With r2SCAN meta-GGA, we obtain for Ti3MoPd2 (space group P-3m1) (at 8 GPa) a change in volume of -4.088 %.

With HSE06 hybrid DFT, we obtain for VSe (space group Cmcm, no. 63) (under uniaxial strain of -1.5% in the [010] direction) a net magnetic moment of 0.0 μB per atom.